crystal & symmetry & method & lattice parameter a [Å] & unit cell dimension c [Å] & crystallographic density D_x [g/cm^3] & ⟨d_NN⟩ [Å] & mean nearest-neighbour (NN) distance of platinum for a coordination number of 12 [Å] \\
\hline
Fe1 Pd3 Pt4 & I4/mmm & GGA-PBEsol & 3.869 & 15.46 & 16.58 & 2.702 & 2.735 \\